copper at the Σ9 (114)[1-10] symmetric tilt grain boundary in bcc molybdenum, lowest-energy site, one solute atom per 0.84 nm² by r2SCAN -> shortest Cu-Mo distance from the solute 2.52 Å, Bader charge of the Cu solute -0.67 e, Voronoi volume of the Cu solute 14.3 Å³
F-doped silicon oxide (SiOF) with 7 at.% F (amorphous Si36F8O68 model), reaction Si-F + HCl → Si-Cl + HF of one molecule with one Si-F bond, at one 1.58 Å bond picked as typical, with the attacked Si bonded to F at 1.58, O at 1.60, O at 1.60 and O at 1.62 Å, and the leaving F to 1 Si, with the molecule beside it, before it reacts by r2SCAN+rVV10 (remark: the glass is a bond-switching model) -> Bader charge of the attacked Si 3.28 e, Bader charge of the leaving F -0.84 e, Bader charge of the molecule's Cl -0.32 e, Bader charge of the transferred H 0.34 e
nitrogen adatom layer on the NiAl(110) surface exposing both aluminum and nickel, cell cross-section 0.94 nm^2 by RPBE//rev-vdW-DF2 (remark: not checked against measurements; the surface itself rearranges; lies above a mixture of thinner and denser layers in rev-vdW-DF2) -> mean formation energy per adsorbate (8.5 per nm², against N2(g)) 0.39 eV
transition state in the aqueous cleavage of the Ge-H bond of GeH(GeH3)2-H (a cluster model of germanium) by water, 4 further explicit waters, in pure water, direct path with no adduct; at this point: Ge-O forms, Ge-H breaks and 5 H transfers by B3LYP-D4/C-PCM -> Ge-H distance (bond to the leaving group) 1.792 Å, magnitude of the imaginary frequency 367 cm-1, Ge-O distance (forming bond) 2.103 Å, angle between the forming bond and the bond to the leaving group 177 degrees
bare NiSi(010), in the setting Pnma, whose b is the shortest axis, C atom (in C2H6Al; bonded to 2 H and Al, and to Si of the surface) of reacted AlMe3 (split into C2H6Al (on Ni and Si) and CH3 (on Si)), coverage 0.89 per nm² by RPBE ΔSCF on r2SCAN+rVV10 geometries (remark: not checked against measurements; the thin slab distorts; the surface is metastable, as it has a lower form; other products may be lower) -> core-level C 1s binding-energy shift (relative to C bonded to 3 H and Al in gaseous AlMe3, after adding the adsorbate-free surface's work function) -2.44 eV
gas-phase reaction SiCl4 + HF → SiFCl3 + HCl by PBE0-D3(BJ) (remark: not checked against measurements; the barrier from the reactants' complex may be much higher) -> activation enthalpy at 298 K (one step, from separated reactants) 116.2 kJ/mol, activation entropy at 298 K and 1 bar (one step, from separated reactants) -124 J/(mol K)
Al in place of one Ru atom in the top plane of the Ru(10-10) surface by BEEF-vdW on rescaled rev-vdW-DF2 geometries (remark: the same calculation in rev-vdW-DF2 missed its lab check on pure metals) -> substitution energy (Al taken from solid Al, Ru returned to solid Ru) -1.73 eV, segregation energy (from the like site 4.6 Å deep, negative if this site is favored) -1.05 eV
low-density non-crystalline InGaZnO4 (mass density 5.53 g/cm³), O atom (bonded to 3 In and 1 Ga; to 3 In without the defect; 3.59 Å from the defect) at interstitial H (charge -1; as H on metal; nearest metals Zn at 1.6 Å, Zn at 1.7 Å, In at 3.2 Å, In at 3.4 Å and Zn at 3.4 Å) by HSE06 on r2SCAN geometries (remark: such values missed their lab check; a learned potential made the glass; usually not the lowest form at this charge) -> quadrupole coupling C_Q of ¹⁷O -3.60 MHz
W (single atom) / free-standing pristine 1L 1H-MoSe2 by HSE06+rVV10 on r2SCAN+rVV10 geometries (remark: the same calculation in r2SCAN+rVV10 missed its lab check; the top is a crossing of two electronic states) -> energy relative to the free atom (at the transition state for passing through) -1.36 eV
the gas-phase dissociative ionization e⁻ + HfMe(NMe2)2 → HfMe(NMe2) + NMe2⁺ + 2 e⁻ by B2GP-PLYP-D3(BJ)//ωB97X-D3(BJ) (remark: not checked against measurements; the spin-orbit correction may lower a closed shell slightly too much; a ground state's spin is unsure; the ion is taken intact, though it has a lower isomer) -> thermochemical threshold energy at 0 K 12.72 eV
amorphous indium-gallium oxide (1:1 In:Ga), O atom (bonded to 2 In and 1 Ga; 3.11 Å from the defect) at interstitial H (charge -1; as a hydroxyl; nearest metals Ga at 2.5 Å, In at 2.7 Å, Ga at 2.8 Å, In at 3.1 Å and Ga at 3.3 Å) by LAK on r2SCAN geometries (remark: such values missed their lab check; a learned potential made the glass; it may ionize in a larger cell; metals trap two of the electrons, and in HSE06 such forms are almost never as stable as charge +1; includes a lasting rearrangement of the glass) -> quadrupole coupling C_Q of ¹⁷O 4.77 MHz
neutral Y atom interacting with a neutral W atom in vacuum, lowest electronic state found, interaction energy divided by the bare nuclear Coulomb repulsion by scalar-relativistic r2SCAN (remark: not checked against measurements) -> screening function (0.35 Å apart) 0.0820, screening function (0.4 Å apart) 0.0644, screening function (0.45 Å apart) 0.0509, screening function (0.5 Å apart) 0.0401, screening function (0.6 Å apart) 0.0252, screening function (0.7 Å apart) 0.0167
SiH3OC(CH3)(CHC(CH3)(O)) on the (111) surface of iridium by detailed balance with unit sticking on r2SCAN+rVV10//rev-vdW-DF2 (remark: the same calculation in rev-vdW-DF2 missed its lab check on binding energies; a lower, chelated state may have been missed) -> log10 of the desorption rate constant in s⁻¹ (200 °C) -2.4, log10 of the desorption rate constant in s⁻¹ (300 °C) 1.2, log10 of the desorption rate constant in s⁻¹ (400 °C) 3.8
otherwise H-covered 4H-SiC(000-1), reaction PH2* → PH* + H* (decomposition of an adsorbed fragment; the group's H moves to a surface C atom that is two bonds from its site) at two neighbouring top atoms (C-PH2 and bare C), 0.98 nm² cell by RPBE//r2SCAN+rVV10 (remark: r2SCAN+rVV10 missed its lab check on barriers) -> activation barrier 0.44 eV, reverse barrier 1.39 eV
gas-phase dissociation n-C3F7OCF=CF2 → CF2OCFCF2 + C2F5, parent molecule: perfluoro(propyl vinyl ether) by PBE0-D3(BJ)//ωB97X-D3(BJ) (remark: not checked against measurements) -> bond dissociation energy at 0 K 3.59 eV
methylated amorphous SiO2 with 2.8 Si-CH3/nm² and 1.4 OH/nm² (model of SiOCH), bis(ethylcyclopentadienyl)ruthenium adsorbed on a full inhibitor layer of tris(dimethylamino)(methyl)silane (bound by SiMe(NMe2)3 + H* → SiC5H15N2* + C2H7N; 0.7 per nm²), surface cell area 1.45 nm², p = 10 Pa by transition-state theory on HSE06-D3(BJ)//r2SCAN+rVV10 (remark: not checked against measurements; one patch of a glass that a learned potential made; the slab may have a lower form; with estimated vibrations) -> log10 of the equilibrium fractional coverage by the intact molecule, ignoring reactions (250 °C) -7.6
InGaZnO4:Al (R3m) at a doping concentration of 7.7×10²⁰ cm⁻³ (6.25% of Ga replaced), host crystal with unmixed Ga and Zn layers at its undoped r2SCAN lattice constants, regularly spaced neutral dopants, without spin-orbit effects by TASK on r2SCAN geometries (remark: not checked against measurements) -> dopant scattering potential for electrons (rms matrix element times cell volume, between states 0.60 Å⁻¹ apart and 1.09 eV from the band edge) 41 eV Å³
an isolated pair of neutral Zr and Ta atoms, lowest electronic state found, relative to the separate atoms by scalar-relativistic CCSD(T) (remark: not checked against measurements; lacks spin-orbit coupling, which matters here; less sure, as one determinant describes the pair poorly) -> interaction energy (2 Å apart) -2.437 eV
F-43m GaAs host with zinc incorporated at 3.7% of the gallium lattice positions (8.1×10²⁰ cm⁻³), neutral dopants arranged periodically, fixed undoped r2SCAN cell, without spin-orbit interaction by r2SCAN (remark: not checked against measurements) -> dopant scattering potential for holes (rms matrix element times cell volume, between states 0.64 Å⁻¹ apart and 0.34 eV from the band edge) 34 eV Å³
an isolated pair of neutral Be and Mn atoms, lowest electronic state found, classical scattering by the repulsive part of the potential, Be striking Mn at rest, by laboratory energy by scalar-relativistic r2SCAN (remark: not checked against measurements) -> nuclear stopping cross section (at 116 eV) 47.0 eV Å², nuclear stopping cross section (at 349 eV) 75.1 eV Å², nuclear stopping cross section (at 1164 eV) 103 eV Å², nuclear stopping cross section (at 3492 eV) 121 eV Å²
polar orthorhombic (Pca21) HfO2, (001) film at -1% biaxial strain, uniform polarization reversal with the polar and spacer layers swapping roles by r2SCAN+rVV10 -> volume per cation site (at the transition state) 32.70 Å³, calculated band gap (at the transition state) 5.2 eV
gaseous RhOF⁺, doublet, cation of: fluorooxorhodium by ωB97X-D3(BJ) -> Rh-O distance 1.602 Å, Rh-F distance 1.786 Å, F-Rh-O angle 145 degrees
diamond-cubic germanium, Sb–vacancy pair (Sb_Ge–Va_Ge), net magnetization 2 μB (q = -1), 1 μB (q = -2) by HISS (remark: the spin is unsure; such values missed their lab check) -> emission width at 0 K (electron capture at charge -1) 0.08 eV, emission width at 0 K (hole capture at charge -2) 0.09 eV
β-silicon nitride (P63/m), Ge–H complex (Ge_Si–H_i), charge +1, atom: N with 1 H at 1.08 Å, 2 Si at 1.81 to 1.82 Å and 1 Ge at 1.92 Å, 1.1 Å from the defect by HSE06 ΔSCF on r2SCAN geometries (remark: such values missed their lab check) -> core-level N 1s binding-energy shift (relative to the same site in the perfect crystal) 2.20 eV, core-level N 1s binding-energy shift (relative to the mean over N's sites in the perfect crystal) 1.90 eV
gas-phase dissociation MoCp2Cl → MoCp2 + Cl by ωB97M-V//ωB97X-D3(BJ) (remark: not checked against measurements) -> bond dissociation energy at 0 K 3.49 eV
gaseous CdMe2, name: dimethylcadmium by binary-encounter-Bethe (BEB) theory on Hartree-Fock orbitals with an ωB97M-V threshold (remark: not checked against measurements; its ionization threshold is unsure) -> total electron-impact ionization cross section at 10 eV 0.153 Å², total electron-impact ionization cross section at 12 eV 0.648 Å², total electron-impact ionization cross section at 15 eV 1.67 Å², total electron-impact ionization cross section at 20 eV 3.86 Å², total electron-impact ionization cross section at 30 eV 7.19 Å², total electron-impact ionization cross section at 50 eV 9.93 Å²
corundum (aluminum oxide), Zn atom occupying an Al lattice site, charge +1, spin 1, about C3 symmetry, nucleus: Al with 6 O at 1.84 to 1.96 Å, 1.9 Å from the atom with the most spin, mean of 3 alike by HSE06 (remark: the isotropic part lacks core polarization) -> principal ²⁷Al hyperfine value (smallest in size) -6.47 MHz, principal ²⁷Al hyperfine value (middle in size) -7.14 MHz, principal ²⁷Al hyperfine value (largest in size) -7.62 MHz
pristine W(110), ordered monolayer of the phosphonic acid C6H7O3P (R-PO(OH)2 → RPO3* + H2, R = phenyl), 4.04 × 10¹⁴ molecules/cm², 2 per cell by optB88-vdW on rev-vdW-DF2 geometries (remark: not checked against measurements; noisy by about 0.05 eV) -> work function of the uncoated surface 5.07 eV
Al-substituting S at the [001] symmetric tilt Σ5 (310) grain boundary in CsCl-type RhAl, substitutional at the most open Al site, one solute per 0.84 nm² by r2SCAN (remark: not checked against measurements) -> segregation energy from a substitutional site in bulk RhAl (negative if bound) -1.83 eV
fluorite-type AuGa2, r²SCAN geometry by PBEsol + Boltzmann transport with a constant relaxation time (remark: the same calculation in r2SCAN missed its lab check on Hall coefficients for a constant mean free path) -> ordinary weak-field Hall coefficient at 295 K (negative if electron-like) 0.827 ×10⁻¹⁰ m³/C
amorphous SiO2 with one added Li atom, electron chemical potential at midgap by DD-PBE0 on r2SCAN geometries (remark: not checked against measurements; a learned potential made the glass) -> most stable charge state 1 e
Si monovacancy on C40 TaSi2(10-11) with Si termination, top atoms rearranged into the most stable geometry found in the bulk-terminated surface cell by r2SCAN + transition-state theory with r2SCAN vibrations (remark: this method missed its lab check on pure metals' adatoms; its lowest form is 2 × Si vacancy plus Si adatom; a lower path may exist) -> log10 of the defect's own diffusion coefficient in cm²/s at 300 °C (along [010]) -12.2, log10 of the surface mass-transport diffusivity δD in cm³/s at 100 °C (along [010], stoichiometric crystal) -32.1, log10 of the surface mass-transport diffusivity δD in cm³/s at 300 °C (along [010], stoichiometric crystal) -24.3, log10 of the surface mass-transport diffusivity δD in cm³/s at 400 °C (along [010], stoichiometric crystal) -22.2